Simulation summary

With vdW-DF-cx, we obtain for ScTi3N4 in Pm-3m (remark: doubtful: it includes the strain energy of another functional's geometry) an energy of mixing ΔE_mix (reference states: ScN and TiN, both in space group Fm-3m) of 21.67 meV atom⁻¹.